Calculated properties

| formula | case | functional | shortest bond length between an C atom of the adsorbate and an W atom of the surface [Å] |
|---|---|---|---|
| W(110) with adsorbed C₂H₂ and no other surface species or termination layer | molecularly adsorbed at 0.88 per nm² | vdW-DF2 | 2.21 |